crystal & symmetry & system & theory & result \\
\hline
trigonal BaV$_{2}$PdO$_{8}$ & P$\bar{3}$, No. 147 & under biaxial strain of +1% in the (11$\bar{2}$0) plane & optB86b-vdW+U & calculated band-gap energy 1.8 eV \\
hexagonal MgYAu$_{2}$ & P6$_{3}$/mmc, No. 194 & - & v2-sregTM & DOS near E$_{F}$ (about ±0.2 eV) 0.631 states/eV per atom \\